Fe3PtNi4 (space group #47) by PET-OMat-S (machine-learned potential) (remark: without LO-TO splitting) -> ω_max(Γ) 279 cm⁻¹
C14H4S12 (space group #2) by rVV10 (remark: without LO-TO splitting) -> ω_max(Γ) 3090 cm⁻¹